Hf2S5SeZr, ultrathin sheet; HSE06@PBE; valence band maximum below the vacuum level 6.55 eV
Sb3ScTe6, ultrathin sheet; r2SCAN+rVV10; valence band maximum below the vacuum level 5.36 eV
tetragonal BiLaOS2, ultrathin sheet, 1 layer; PBE+D3; valence band maximum below the vacuum level 5.26 eV
(11-20) AlAsIn2P2 surface (space group P3m1, no. 156), 8.3 Å film; r2SCAN+D3(BJ); valence band maximum below the vacuum level 5.57 eV
InAlO3 (space group P63/mmc), (10-10) surface, 8.5 Å film; DFT-LDA; valence band maximum below the vacuum level 6.07 eV
rutile GeO2 (space group P42/mnm), (110) surface, 12.5 Å film; DFT (PBE); valence band maximum below the vacuum level 7.86 eV
(11-20) AuNaTe surface (space group P63/mmc, no. 194), 4.7 Å film; MS2; valence band maximum below the vacuum level 3.79 eV
Ge2SSe, sheet; DFT-LDA; valence band maximum below the vacuum level 4.59 eV